compound	symmetry	case	method	remark	substitution energy [eV]
InIr₃B	R-3m	Hg-on-In substitution, on 1 of 7 sublattice sites	DFT-HSE06	doubtful: it includes the strain energy of another functional's geometry	1.46
ordered Ga₀.₆₂₅Al₀.₃₇₅As₀.₇₅Sb₀.₂₅	Pm	Sn-on-Sb substitution (next to 1 Al and 3 Ga), on 1 of 4 sublattice sites	DFT-PBEsol	doubtful	0.68
La2GaTe	Cmcm	Al substituting for Ga, 1 in 8	PET-OMAD-S (machine-learned potential)	-	0.59
ZnHf₂	I4/mmm	Zr-on-Hf substitution, on 1 of 18 sublattice sites	N12	-	0.01
Mn₂ZnTe₄	I4₁/amd	Al-on-Zn substitution, on 1 of 4 sublattice sites	DFT-HSE06	-	-0.48
Mg₂B	P-3m1	C-on-B substitution, on 1 of 18 sublattice sites	DFT-r2SCAN	-	0.70
ZnBeTe₂	Cm	Al-on-Zn substitution (site 2 of 2), on 1 of 8 sublattice sites	DFT-HSE06	doubtful: it includes the strain energy of another functional's geometry	1.86
Chevrel-phase Mo₃Te₄	-	Bi-on-Mo substitution, on 1 of 12 sublattice sites	DFT-PBEsol	-	2.61
bcc Mo	-	Sc on a lattice site, on 1 of 32 sublattice sites	DFT (LDA)	doubtful: it includes the strain energy of another functional's geometry	-0.36
lithium niobite (NbLiO₂)	-	Sb-on-Nb substitution, on 1 of 8 sublattice sites	MACE-MPA-0 (machine-learned potential)	-	4.89
Ir₂Sc₃Mg	P4/mmm	Ca-on-Mg substitution, on 1 of 4 sublattice sites	DFT-HSE06	-	0.75
NiAs-type PtSn	P63/mmc	W substituting for Pt, 1 in 16	DFT-HSE06	doubtful: it includes the strain energy of another functional's geometry	3.86